First-principles data

* TaVCdBr₆ [No. 8]: rev-vdW-DF2 (remark: doubtful: the cell and its end members may not have kept one structure) energy of mixing from V2CdBr6 and Ta2CdBr6 in the C2/m structure 48.89 meV/atom